Calculated properties

Within DFT-PBEsol, MoV5Si2 (#115) is found to have a polycrystalline shear modulus in the Voigt-Reuss-Hill approximation of 100.8 GPa, a Young's modulus (Voigt–Reuss–Hill average) of 262.3 GPa, a C11 of 355.0 GPa, a C12 of 152.6 GPa, a C13 of 149.0 GPa and a C33 of 364.3 GPa.

Within MACE-MPA-0 (machine-learned potential), HfIr7 (Fm-3m) is found to have a polycrystalline shear modulus in the Voigt-Reuss-Hill approximation of 180.3 GPa, a Young's modulus (Voigt–Reuss–Hill average) of 458.1 GPa, a C11 of 519.2 GPa, a C12 of 238.8 GPa, a C44 of 213.4 GPa and a Voigt-Reuss-Hill Poisson ratio ν_VRH of 0.270.

RhRb2CsF6 (#148) was studied in DFT (r2SCAN), where its polycrystalline shear modulus in the Voigt-Reuss-Hill approximation equals 6.10 GPa, its Young's modulus (Voigt–Reuss–Hill average) equals 17.17 GPa, its C11 equals 53.13 GPa, its C12 equals 32.07 GPa, its C13 equals 19.45 GPa and its C33 equals 39.21 GPa.

ZnRh2Ir (#119) was studied in SevenNet-0 (machine-learned potential), where its polycrystalline shear modulus in the Voigt-Reuss-Hill approximation equals 47.06 GPa, its Young's modulus (Voigt–Reuss–Hill average) equals 132.2 GPa, its C11 equals 255.6 GPa, its C12 equals 220.2 GPa, its C13 equals 213.2 GPa and its C33 equals 266.4 GPa.

VTi2CN2 (#139) was studied in PET-OMAD-S (machine-learned potential), where its polycrystalline shear modulus in the Voigt-Reuss-Hill approximation equals 177.0 GPa, its Young's modulus (Voigt–Reuss–Hill average) equals 437.2 GPa, its C11 equals 536.5 GPa, its C12 equals 203.5 GPa, its C13 equals 126.3 GPa and its C33 equals 500.2 GPa.

Mo2AgLaO8 (#82) was studied in SevenNet-l3i5 (machine-learned potential), where its polycrystalline shear modulus in the Voigt-Reuss-Hill approximation equals 20.53 GPa, its Young's modulus (Voigt–Reuss–Hill average) equals 55.98 GPa, its C11 equals 104.3 GPa, its C12 equals 56.50 GPa, its C13 equals 49.75 GPa and its C33 equals 95.64 GPa.

Within PET-OMat-S (machine-learned potential), RhV2 (#227) is found to have a polycrystalline shear modulus in the Voigt-Reuss-Hill approximation of 96.50 GPa, a Young's modulus (Voigt–Reuss–Hill average) of 248.2 GPa, a C11 of 286.4 GPa, a C12 of 146.6 GPa, a C44 of 119.8 GPa and a Voigt-Reuss-Hill Poisson ratio ν_VRH of 0.286.

Within DFT-PBEsol, AuBa2As (#225) is found to have a polycrystalline shear modulus in the Voigt-Reuss-Hill approximation of 23.63 GPa, a Young's modulus (Voigt–Reuss–Hill average) of 59.54 GPa, a C11 of 78.66 GPa, a C12 of 22.71 GPa and a C44 of 21.10 GPa.